rev-vdW-DF2//r2SCAN+rVV10 gives the reaction HfCl4 → HfCl3* + Cl* at a full inhibitor layer of trimethoxy(propyl)silane (bound by Si(nPr)(OMe)3 → SiC5H13O2* + CH2O* + ½ H2; 2.0 per nm²) on clean (110) facet of W (1.48 nm² surface unit cell) (remark: not checked against measurements; a lower path may exist; the inhibitors move aside, over an unknown barrier; the top may be a constrained point on the way into the layer) a transition-state energy referenced to the reactants at infinite separation of -0.33 eV and a transition-state energy difference between the inhibited and uninhibited surfaces (inhibited − uninhibited, each at its best site) of 2.28 eV. r2SCAN+rVV10 gives layered hexagonal (held flat) AlN with Zn on 4.17% of the cation sites and V on 2.08% of the cation sites (stress-free, one quasi-random Al45Zn2VN48 cell) an effective coordination number (ECN) of N of 4.6 and a mean bond length at N sites of 1.945 angstrom. scalar-relativistic LDA gives a two-atom system of uncharged W and Pt in free space (lowest-energy electronic solution found, vs. two non-interacting atoms) (remark: not checked against measurements; lacks spin-orbit coupling, which matters here) a potential energy of interaction with the atoms 1.8 Å apart of -1.424 eV, a potential energy of interaction with the atoms 2 Å apart of -4.875 eV and a potential energy of interaction with the atoms 2.2 Å apart of -5.651 eV. HSE06 ΔSCF on r2SCAN geometries predicts that Ir on Ga's site in InGaZnO4 (space group P2/m) (Ga and Zn ordered in rows, charge +2, atom: O with 1 Ir at 1.84 Å, 2 Zn at 2.08 to 2.09 Å and 1 Ga at 2.39 Å, 1.8 Å from the defect) (remark: such values missed their lab check) has an O 1s binding energy shift with respect to the corresponding site in the pristine bulk of 2.15 eV and an O 1s core-level binding energy shift relative to the average over O sites in the perfect crystal of 2.21 eV.